DFT results

| Formula | Symmetry | Theory | Energy of formation [eV per atom] |
|---|---|---|---|
| Na6O8S3 | Fm-3m | r²SCAN+rVV10 | -1.84 |
| Gd2Sb | I4/mmm | GGA-PBE | -0.85 |
| MoPZr | P-62m | GGA-PBE | -1.01 |
| AlAuZr | F-43m | r²SCAN | -0.66 |
| CoNb5Rh2 | P-4m2 | GGA-PBE | -0.20 |
| NaCrTc2O6 | Cm | r²SCAN+U | -1.90 |
| AlBaSn | P-6m2 | r²SCAN+rVV10 | -0.58 |
| F5Hg4Tl | P4/nmm | r²SCAN+rVV10 | -1.47 |